1. ordered PtS<sub>1.5</sub>Se<sub>0.5</sub>, two-dimensional crystal: r2SCAN meta-GGA lattice parameter a 3.577 Å, unit cell dimension b 6.196 Å, geometric thickness (center to center of the outermost atoms) 2.633 Å
2. C40 chromium disilicide, Mg replacing Si, on 1 of 18 sublattice sites: r2SCAN meta-GGA lattice parameter a 4.415 Å, lattice constant c 6.306 Å, average bond length at the dopant site (10 nearest neighbors) 2.565 Å, volume change per atom 2.065 %
3. Bi<sub>4</sub>GeSnTe<sub>8</sub> in #8: r2SCAN+D3(BJ) lattice parameter a 28.55 Å, unit cell dimension b 4.360 Å, lattice constant c 7.557 Å, crystallographic density D<sub>x</sub> 7.259 g/cm³, mean distance to the closest neighbouring atom 3.022 Å, cell angle beta (conventional cell) 95.09 °
4. BaLa2O2 in I4/mmm: r2SCAN meta-GGA lattice parameter a 4.185 Å, lattice constant c 19.83 Å, crystallographic density D<sub>x</sub> 4.276 g/cm³, mean distance to the closest neighbouring atom 2.744 Å, shortest interatomic distance 2.384 Å
5. SrCuO2 in P21/m: GGA-PBEsol lattice parameter a 3.583 Å, unit cell dimension b 3.911 Å, lattice constant c 8.243 Å, crystallographic density D<sub>x</sub> 5.394 g/cm³, mean distance to the closest neighbouring atom 2.030 Å, average distance from Sr to its 7 nearest neighbors 2.600 Å; vs experiment: SrCuO2 (Cmcm): density 5.32 g/cm³ (single crystal, X-ray density)
6. Ti<sub>2</sub>Si (titanium silicide) in #140, C replacing Si, on 1 of 8 sublattice sites: r2SCAN meta-GGA lattice parameter a 6.059 Å, lattice constant c 4.887 Å, average bond length at the dopant site (10 nearest neighbors) 2.480 Å, volume change per atom -3.060 %
7. TaRuPd<sub>2</sub> intermetallic in #123, Ni replacing Ru, on 1 of 8 sublattice sites: GGA-PBEsol lattice parameter a 3.809 Å, lattice constant c 4.021 Å, average bond length at the dopant site (12 nearest neighbors) 2.727 Å, volume change per atom -0.506 %
8. Ga<sub>2</sub>S<sub>2</sub>Te in #109, Ag replacing Ga, on 1 of 12 sublattice sites: r2SCAN meta-GGA lattice parameter a 7.230 Å, lattice constant c 10.34 Å, average bond length at the dopant site (4 nearest neighbors) 2.610 Å, volume change per atom 3.529 %